ωB97X-D3(BJ) run on gas-phase protolysis SiH(N(CH3)2)3 + N2H4 → Si(N(CH3)2)3(NHNH2) + H2 finished: entropy of activation at 298 K with respect to the free reactants (singlet channel, 1 bar standard state) = -190.1 J/(mol K), ΔE_ZPE (singlet TS minus separated reactants) = -3.7 kJ mol⁻¹
ωB97X-D3(BJ) run on gas-phase oxidative addition WCp2 + HBr → WHCp2Br finished: entropy of activation at 298 K with respect to the free reactants (singlet channel, 1 bar standard state) = -154.2 J/(mol K), ΔE_ZPE (singlet TS minus separated reactants) = 7.8 kJ mol⁻¹
ωB97X-D3(BJ) run on the gas-phase reaction MoH2Cp2 + SiF(OH)(OSiH3)2 → MoH(OSiF(OSiH3)2)Cp2 + H2, second reactant: a molecular model of a silanol beside a fluoride; surface modeled: silica finished: entropy of activation at 298 K with respect to the free reactants (singlet channel, 1 bar standard state) = -195.2 J/(mol K), ΔE_ZPE (singlet TS minus separated reactants) = -5.6 kJ mol⁻¹
ωB97X-D3(BJ) run on gas-phase abstraction Ni(Me-amd)2 + H → Ni(CH3NC(CH3)NCH2)(Me-amd) + H2, Me-amd: N,N'-dimethylacetamidinate (remark: spin-contaminated) finished: activation entropy at 298 K and 1 bar relative to the separated reactants on the doublet surface = -108.9 J/(mol K), ZPVE term in the enthalpy barrier for the doublet channel with respect to infinitely separated reactants = 4.3 kJ mol⁻¹
ωB97X-D3(BJ) run on gas-phase abstraction Sc(MeCp)3 + OH → Sc(cyclo[C(CH2)CHCHCHCH])(MeCp)2 + H2O finished: activation entropy at 298 K and 1 bar relative to the separated reactants on the doublet surface = -156.2 J/(mol K), ZPVE term in the enthalpy barrier for the doublet channel with respect to infinitely separated reactants = -3.3 kJ mol⁻¹
ωB97X-D3(BJ) (ωB97X-V for some structures) run on ligand redistribution WOF₄(g) + SiH₂Cl₂(g) → WH(O)F₃(g) + SiHCl₂F(g) finished: entropy of activation at 298 K with respect to the free reactants (singlet channel, 1 bar standard state) = -169.6 J/(mol K), ΔE_ZPE (singlet TS minus separated reactants) = 4.3 kJ mol⁻¹
ωB97X-D3(BJ) run on gas-phase abstraction pathway from Hf(CH₃O)₄ + CH₃ to Hf(CH₃O)₃(HCHO) + CH₄ finished: activation entropy at 298 K and 1 bar relative to the separated reactants on the doublet surface = -131.0 J/(mol K), ZPVE term in the enthalpy barrier for the doublet channel with respect to infinitely separated reactants = -1.5 kJ mol⁻¹
ωB97X-D3(BJ) run on reaction of RhCl(CO)₂ with CH₃CH₂OH to form Rh(CH₃CH₂O)(CO)₂ and HCl in the gas phase finished: entropy of activation at 298 K with respect to the free reactants (singlet channel, 1 bar standard state) = -180.6 J/(mol K), ΔE_ZPE (singlet TS minus separated reactants) = -11.2 kJ mol⁻¹
ωB97X-D3(BJ) run on oxidative addition RuH₂(PF₃)₃(g) + Si₂H₆(g) → RuH₂(SiH₃)₂(PF₃)₃(g) finished: entropy of activation at 298 K with respect to the free reactants (singlet channel, 1 bar standard state) = -180.5 J/(mol K), ΔE_ZPE (singlet TS minus separated reactants) = 6.9 kJ mol⁻¹
ωB97X-D3(BJ) run on gas-phase silylation reaction WO₂Cl₂ + SiHCl₃ → WO₂(SiCl₃)Cl + HCl finished: entropy of activation at 298 K with respect to the free reactants (singlet channel, 1 bar standard state) = -160.0 J/(mol K), ΔE_ZPE (singlet TS minus separated reactants) = -7.0 kJ mol⁻¹
ωB97X-D3(BJ) run on the gas-phase protolysis MoHCl3 + H2 → MoH2Cl2 + HCl finished: ΔS‡ for the triplet channel referenced to the isolated reactants (T = 298 K, p = 1 bar) = -108.5 J/(mol K), change in zero-point energy on going from the free reactants to the triplet transition state = 7.8 kJ mol⁻¹
ωB97X-D3(BJ) run on the gas-phase abstraction SiCl(CH3)3 + CH3 → SiCl(CH2)(CH3)2 + CH4 finished: activation entropy at 298 K and 1 bar relative to the separated reactants on the doublet surface = -123.1 J/(mol K), ZPVE term in the enthalpy barrier for the doublet channel with respect to infinitely separated reactants = -2.3 kJ mol⁻¹
ωB97X-D3(BJ) run on the gas-phase insertion Si(CH3)3(N(CH3)2) + GeH2 → CH3GeH2Si(CH3)2N(CH3)CH3 finished: entropy of activation at 298 K with respect to the free reactants (singlet channel, 1 bar standard state) = -191.9 J/(mol K), ΔE_ZPE (singlet TS minus separated reactants) = 14.4 kJ mol⁻¹
ωB97X-D3(BJ) run on reaction of SnH(CH₃)₃ with H₂ to form SnH₂(CH₃)₂ and CH₄ in the gas phase finished: entropy of activation at 298 K with respect to the free reactants (singlet channel, 1 bar standard state) = -115.7 J/(mol K), ΔE_ZPE (singlet TS minus separated reactants) = 6.5 kJ mol⁻¹
ωB97X-D3(BJ) run on gas-phase silylation reaction Sn(CH₃)₄ + Si₂H₆ → Sn(SiH₃)(CH₃)₃ + SiH₃CH₃ finished: entropy of activation at 298 K with respect to the free reactants (singlet channel, 1 bar standard state) = -181.9 J/(mol K), ΔE_ZPE (singlet TS minus separated reactants) = 9.8 kJ mol⁻¹
ωB97X-D3(BJ) run on ligand redistribution IrCl(CO)₃(g) + Al(C₂H₅)₃(g) → Ir(C₂H₅)(CO)₃(g) + Al(C₂H₅)₂Cl(g) finished: entropy of activation at 298 K with respect to the free reactants (singlet channel, 1 bar standard state) = -220.6 J/(mol K), ΔE_ZPE (singlet TS minus separated reactants) = 9.6 kJ mol⁻¹
ωB97X-D3(BJ) run on the gas-phase ligand exchange ReF6 + SiH2I2 → ReF5I + SiH2FI finished: activation entropy at 298 K and 1 bar relative to the separated reactants on the doublet surface = -179.5 J/(mol K), ZPVE term in the enthalpy barrier for the doublet channel with respect to infinitely separated reactants = 7.0 kJ mol⁻¹
ωB97X-D3(BJ) run on the gas-phase protolysis Ta(CH3O)2(CH3)Cl2 + CH3OH → Ta(CH3O)3Cl2 + CH4 finished: entropy of activation at 298 K with respect to the free reactants (singlet channel, 1 bar standard state) = -177.8 J/(mol K), ΔE_ZPE (singlet TS minus separated reactants) = -3.0 kJ mol⁻¹
ωB97X-D3(BJ) run on reaction of SnH₂(CH₃)₂ with H₂ to form SnH₃(CH₃) and CH₄ in the gas phase finished: entropy of activation at 298 K with respect to the free reactants (singlet channel, 1 bar standard state) = -111.1 J/(mol K), ΔE_ZPE (singlet TS minus separated reactants) = 5.9 kJ mol⁻¹
ωB97X-D3(BJ) run on gas-phase silylation Co(tmeda)Cl2 + SiH2Cl2 → Co(SiHCl2)(tmeda)Cl + HCl, tmeda: tetramethylethylenediamine finished: S(TS) − ΣS(separated reactants) at 298 K and 1 bar, quartet path = -181.4 J/(mol K), ΔZPE‡ (quartet path, from separated reactants) = -5.2 kJ mol⁻¹
ωB97X-D3(BJ) run on gas-phase oxidative addition Mo(EtCp)2 + CH3OH → MoH(CH3O)(EtCp)2 finished: entropy of activation at 298 K with respect to the free reactants (singlet channel, 1 bar standard state) = -194.0 J/(mol K), ΔE_ZPE (singlet TS minus separated reactants) = -1.4 kJ mol⁻¹
ωB97X-D3(BJ) run on the gas-phase ligand exchange VOCl3 + SiH2I2 → VOCl2I + SiH2ClI finished: entropy of activation at 298 K with respect to the free reactants (singlet channel, 1 bar standard state) = -181.7 J/(mol K), ΔE_ZPE (singlet TS minus separated reactants) = 3.1 kJ mol⁻¹
ωB97X-D3(BJ) run on reaction of Ta(CH₃)₃Cl₂ with CH₃SH to form Ta(CH₃S)(CH₃)₂Cl₂ and CH₄ in the gas phase finished: entropy of activation at 298 K with respect to the free reactants (singlet channel, 1 bar standard state) = -193.1 J/(mol K), ΔE_ZPE (singlet TS minus separated reactants) = 7.5 kJ mol⁻¹
ωB97X-D3(BJ) run on the gas-phase abstraction ZrCl4 + GeH3 → ZrCl3 + GeH3Cl finished: activation entropy at 298 K and 1 bar relative to the separated reactants on the doublet surface = -137.4 J/(mol K), ZPVE term in the enthalpy barrier for the doublet channel with respect to infinitely separated reactants = 8.2 kJ mol⁻¹